DFT results

At the PBEsol on HSE06 geometries level, Ta on Zr's site next to interstitial O in monoclinic ZrO2 (P21/c) (charge 0, spin 1/2, about C1 symmetry, nucleus: O with 3 Zr at 2.06 to 2.12 Å, 4.4 Å from the atom with the most spin) (remark: this charge is never the stable one) shows an isotropic ¹⁷O HFCC of -5.34 MHz, a ¹⁷O dipolar hyperfine coupling T (A∥ = a_iso + 2T) of -4.27 MHz, an e²qQ/h for ¹⁷O of -0.61 MHz and a Voronoi spin population of the atom of 0.026 electrons. According to r2SCAN on HSE06 geometries, a tin–yttrium defect pair (SnHf–YHf) in monoclinic HfO2 (charge 0, spin 1/2, about C1 symmetry, nucleus: O with 3 Hf at 2.16 to 2.20 Å and 1 O at 2.23 Å, with the most spin) (remark: in a test radical the isotropic part was over 25% off the all-electron value) has an isotropic ¹⁷O HFCC of -84.4 MHz and a ¹⁷O dipolar hyperfine coupling T (A∥ = a_iso + 2T) of -87.6 MHz. According to DD-PBE0 on HSE06 geometries, a silicon–silicon defect pair (SiAl–SiAl) in α-Al2O3 (charge +1, spin 1/2, about C1 symmetry, nucleus: O with 3 Al at 1.81 to 1.91 Å, 2.29 Å from the atom with the most spin) (remark: this charge is never the stable one) has an isotropic ¹⁷O HFCC of -106 MHz, a ¹⁷O dipolar hyperfine coupling T (A∥ = a_iso + 2T) of -13.3 MHz, an e²qQ/h for ¹⁷O of 2.40 MHz and a Voronoi spin population of the atom of 0.093 electrons.